First-principles data

formula	system	method	remark	segregation energy from the film center, negative if favorable [eV per Sm]
a free-standing (100) film of 6 cation layers cut from polar orthorhombic (Pca21) Hf0.5Zr0.5O2	polar axis c, Hf and Zr in alternate planes, 1×2 cell, bare, doped with 2 Sm for Hf and 1 O vacancy per 51 Å² cell, dopants in the second cation layer at the face with the lower vacuum level before doping	r2SCAN on r2SCAN+rVV10 geometries	the same calculation in r2SCAN+rVV10 missed its lab check; the doped film is only metastable with the dopants in the middle; includes a rearrangement of a face with the dopants in the middle	-0.077